rev-vdW-DF2 predicts that atomic Cl adsorbed on bare TaC(100) (coverage 0.78 per nm²) (remark: the same calculation in r2SCAN+rVV10 missed its lab check) has a binding energy to the surface (negative if bound) of -3.88 eV and a ΔE_ads relative to ½ Cl2(g) of -2.47 eV. r²SCAN gives a Ga atom (bonded to 4 O; 3.18 Å from the defect) at an O vacancy holding one H (charge +1; as H on metal; the missing O was bonded to 1 Ga and 2 Zn; nearest metals Ga at 1.9 Å, Zn at 2.0 Å, Zn at 2.3 Å, In at 3.0 Å and Ga at 3.4 Å) in amorphous mixed oxide of indium, gallium and zinc in the atomic proportions 5:1:3 (remark: such values missed their lab check; a learned potential made the glass) a ⁷¹Ga quadrupolar coupling constant C_Q of -12.2 MHz and a ηQ of 0.49. HSE predicts that a defect pair of carbon at the oxygen position and silicon at the hafnium position in baddeleyite-type HfO2 (charge +3, spin 1/2, on the O site with 3 Hf at a mean 2.08 Å, about C1 symmetry, nucleus: O with 1 C at 1.33 Å and 2 Hf at 2.11 to 2.32 Å, 1.33 Å from the atom with the most spin) has an integrated p spin density inside the atomic PAW sphere of 0.092 electrons. one-shot HSE06 on r²SCAN+rVV10 orbitals and geometries predicts that a free-standing (011) slab of polar orthorhombic (Pca21) Hf0.5Zr0.5O2 with 8 cation layers (polar axis along c, alternating Hf and Zr planes, 1 NH3 adsorbed per 37 Å² surface cell on each side) (remark: not checked against measurements; it may have no barrier to the lower form; sensitive to the arrangement of H; only metastable; the k-mesh can miss a band edge) has an electron affinity from the bulk CBM at the positive polar surface of 0.50 eV and an electron affinity χ of the negatively poled surface, referenced to the bulk conduction band minimum of 2.57 eV. ωB97M-V//ωB97X-D3(BJ) gives the gas-phase dissociation Ru(C2Me2)(CO)3⁺ → Ru(CO)3 + MeC≡CMe⁺ (C2Me2: 2-butyne) (remark: not checked against measurements; far from the other functionals) a ΔE of dissociation at 0 K of 4.02 eV. rev-vdW-DF2 gives Ru(chd)(CO)3 adsorbed on Ru/Si-terminated CsCl-type RuSi(110) precovered with 12.9 Si per nm² (1.7 nm² cell, chd: 1,3-cyclohexadiene) a largest Ru-C bond length inside the adsorbate of 2.24 angstrom, a longest C-C bond length in the adsorbate of 1.54 angstrom and a largest C-O bond length inside the adsorbate of 1.16 angstrom. PBE0-D3(BJ)//ωB97X-D3(BJ) predicts that Cl⁻ formation from gaseous SO2Cl2 by electron-induced ion-pair dissociation, leaving SO2Cl⁺ (remark: not checked against measurements) has a thermochemical onset at 0 K of 9.04 eV. r²SCAN+rVV10 gives the reaction HCl(g) → HCl(surface, split or whole) on hydroxylated α-cristobalite SiO2(101) with 4.9 single silanols per nm², after adsorption of 3.7 HCl per nm² (surface unit cell of 1.63 nm²) (remark: not checked against measurements) a mean energy change of the reaction on going from zero to this coverage of -0.54 eV and an average ΔE of reaction over the coverage range from 2.5 per nm² to the present coverage of -0.54 eV. HISS + transition-state theory with r²SCAN prefactors gives oxygen vacancy in amorphous In–Ga–O (In:Ga = 1:5) (simulation cell of 180 atoms, sample ID 3) (remark: a learned potential made the glass; not checked against measurements; corrected for the glass's own relaxation) a log₁₀ D_eff (cm² s⁻¹) at 100 °C, accounting for trapping in charge state 0, with the Fermi level at the conduction-band minimum of -34.1, a log₁₀ D_eff (cm² s⁻¹) at 200 °C, accounting for trapping in charge state 0, with the Fermi level at the conduction-band minimum of -27.1, a log₁₀ D_eff (cm² s⁻¹) at 300 °C, accounting for trapping in charge state 0, with the Fermi level at the conduction-band minimum of -22.5 and a log₁₀ D_eff (cm² s⁻¹) at 400 °C, accounting for trapping in charge state 0, with the Fermi level at the conduction-band minimum of -19.2. GGA-PBEsol gives α-PbO2-type TiO2 with 1 Ga for Ti and 1 Cl for O in 8 formula units (lowest arrangement found, stress-free) (remark: the same calculation in r2SCAN+rVV10 missed its lab check; these methods wrongly put other TiO2 phases below rutile; the α-PbO2-type cell's phonons weren't tested) a ΔE vs. rutile of 10.7 meV per formula unit. LAK + defect scattering theory gives chlorine at the silicon position in MoSi2 (I4/mmm) (remark: not checked against measurements; only the initial slope, as a whole at.% may add far less) a direction-averaged residual resistivity per atomic percent in the dilute limit of 209 μΩ cm per at.%. LAK on r²SCAN geometries gives an In atom (bonded to 6 O at 2.14 to 2.36 Å) in amorphous In-Ga-Zn oxide (In:Ga:Zn = 10:1:1) (defect-free, quenched sample 3) (remark: such values missed their lab check, which had only other elements; a learned potential made the glass) a ¹¹⁵In NQCC (C_Q) of -153 MHz. r²SCAN predicts that an O atom (bonded to 1 In and 3 Zn; 2.70 Å from the defect) at interstitial H (charge -1; as H on metal; nearest metals Zn at 1.7 Å, Zn at 1.8 Å, Zn at 2.4 Å, Zn at 2.6 Å and Zn at 2.6 Å) in amorphous In-Ga-Zn oxide (In:Ga:Zn = 1:1:4) (remark: not checked against measurements; a learned potential made the glass; usually not the lowest form at this charge; without the cell's charged background, about 0.2 eV higher per unit of positive charge; with the core hole its sign may differ) has an initial-state oxygen 1s core-electron binding energy minus its mean value in the film without defects of 0.19 eV and an initial-state ΔBE(O 1s) vs. the same atom without the defect of -0.01 eV. r²SCAN+rVV10 gives SF4 adsorbed on the fluorinated α-Al2O3(0001) surface with a bridging F density of 15.3 nm⁻² (molecular adsorbate, areal density 0.73 nm⁻²) an E_def(surface) of 0.00 eV, an adsorbate contribution to the deformation energy of 0.00 eV, an interaction energy between the distorted adsorbate and distorted surface of -0.28 eV, a dispersion component of the adsorption energy from the nonlocal correlation functional of -0.19 eV, a ΔZPE of adsorption of 0.01 eV and a highest harmonic wavenumber of the adsorbate of 860 cm-1. r²SCAN predicts that an O vacancy in amorphous Ga-Zn oxide (Ga:Zn = 1:2) (156-atom sample no. 1, Fermi level at the conduction band minimum, against ½O2) (remark: a learned potential made the glass; not checked against measurements) has a formation energy of the most stable site plus percolation barrier for migration, charge +2 of 4.10 eV. HSE predicts that a near-interfacial H_i defect in the SiO2-on-4H-SiC(1-100) structure (0.1 Å into the 4H-SiC from interface 1, bonded to 1 O at charge +1, bonded to 1 O at charge -1) (remark: one site in one model; this method missed its lab check) has an isotropic hyperfine coupling constant A_iso of the 29Si nucleus with the most spin density, charge state 0 of -1158.0 MHz.